La₂BrClF₄ (R3m, No. 160)
functional: PBEsol ΔSCF
ΔE_Stokes(Ce³⁺): 0.65 eV
E_CBM − E(Ce³⁺ 5d): 1.14 eV